DFT results

crystal, symmetry, system, functional, remark, result
iridarsenite (IrAs₂), P2₁/c, -, DFT (r2SCAN), doubtful, hole mass (harmonic mean over directions) 0.491 m_e
cinnabar (HgS), -, -, DFT (r2SCAN), doubtful, hole mass (harmonic mean over directions) 1.017 m_e
YInGeSiO₇, P1, +1% (001) biaxial strain, DFT (PBEsol), doubtful, hole mass (harmonic mean over directions) 2.106 m_e
InAlSb2, P3m1, -1% uniaxial strain along [11-20], PBEsol+D3(BJ), doubtful: the gap is so narrow that the bands may be inverted, hole mass (harmonic mean over directions) 0.068 m_e
Ga4TeSe3, P3m1, -, PBE+rVV10L, -, hole mass (harmonic mean over directions) 0.145 m_e
InGa₅Te₆, -, "2D sheet, isotropic in-plane strain of -2.4%", DFT (PBEsol), -, "hole mass (harmonic mean over directions) 0.358 m_e; energy relative to the unstrained cell 8.391 meV/atom; mean in-plane stress, positive in tension -1.396 N/m"
ZrSi2N4, Pm, -2.4% uniaxial strain along [010], GFN1-xTB (tight binding), -, "hole mass (harmonic mean over directions) 1.939 m_e; energy relative to the unstrained cell 6.047 meV/atom; uniaxial stress, positive in tension -6.570 GPa"
Y₃CdAlS₇, P6₃, -, DFT (PBEsol), doubtful, hole mass (harmonic mean over directions) 0.873 m_e
h-BN, P6₃/mmc, -1.5% (0001) biaxial strain, rev-vdW-DF2, doubtful, hole mass (harmonic mean over directions) 1.125 m_e
RuO4, C2/c, -0.75% biaxial strain in the (100) plane, r2SCAN+D3(BJ), doubtful, hole mass (harmonic mean over directions) 2.413 m_e
WMoS3Se, P3m1, +1% biaxial strain in the (0001) plane, GFN1-xTB (tight binding), -, "hole mass (harmonic mean over directions) 0.674 m_e; energy relative to the unstrained cell 2.222 meV/atom; mean in-plane stress, positive in tension 1.973 GPa"
ordered Ga₀.₆Al₀.₄As₀.₂Sb₀.₈, Imm2, -, DFT (PBEsol), doubtful: the gap is so narrow that the bands may be inverted, hole mass (harmonic mean over directions) 0.066 m_e